Simulation summary

formula & case & method & remark & result \\
\hline
gas-phase dipolar dissociation e⁻ + Ir(SiH$_3$)(CO) → Ir(SiH$_3$)⁻ + CO⁺ + e⁻ & - & CCSD(T)//ωB97X-D3(BJ) & not checked against measurements & thermochemical threshold energy at 0 K 14.47 eV \\
tetragonal HfO$_2$:Lu,Nb (P42/nmc, 6.25% Lu and 6.25% Nb relative to all cations) & unstressed, disorder represented by a single Hf$_{28}$Lu$_2$Nb$_2$O$_{64}$ quasirandom cell & r2SCAN+rVV10 & this method missed its lab check; the tetragonal cell is distorted, and is tetragonal only on average; the cell is held, and may deform if free; functionals disagree widely & mean static permittivity (at fixed strain) 50.8; lowest principal static permittivity (at fixed strain) 20.0; middle principal static permittivity (at fixed strain) 62.0; highest principal static permittivity (at fixed strain) 70.5 \\
Ba-doped rutile TiO$_2$ with 1 Ba replacing Ti and 1 O vacancy per 16 formula units & minimum-energy configuration among those examined, symmetry P1, at zero applied stress & r2SCAN+rVV10 & not checked against measurements; the rutile cell is partly reconstructed; the rutile cell can't hold a distortion that may lower it & share of O in the valence band edge 0.97; share of Ti in the conduction band edge 0.93; share of O in the conduction band edge 0.07 \\
reaction SiHOCH(CH2N(CH3)2)(CH3)* → dmap* + SiH* on Ni/Si-terminated NiSi(010) (axes b < a < c) & dmap: 1-dimethylamino-2-propoxide & rev-vdW-DF2 & - & O-Si distance in the transition state (breaking bond) 2.11 Å; magnitude of the transition state's imaginary frequency (rigid slab) 50 cm-1; net Bader charge on the adsorbate in the transition state -0.42 e; zero-point correction to the forward barrier 0.00 eV \\